Simulation summary

CsDyMo2O8 (P2/c)
functional: r2SCAN
O 2p electron count per atom (filled states): 4.8
O 2p-band center vs. VBM (occupied states): -2.03 eV